With PBE0-D3(BJ)/SMD//B3LYP-D4 with 12 explicit outer waters, we obtain for H$_{3}$PO$_{4}$ binding to [Zr(H$_{2}$PO$_{4}$)(OH)(H$_{2}$O)$_{6}$]²⁺ in water (giving [Zr(H$_{2}$PO$_{4}$)$_{2}$(H$_{2}$O)$_{6}$]²⁺ + H$_{2}$O) (ligand, in any protonation state: phosphate) (remark: not checked against measurements, and ωB97M-V/SMD's mean absolute error on binding constants is 2.5 log units) a decadic logarithm of K$_{eq}$ at 25 °C of 2.1.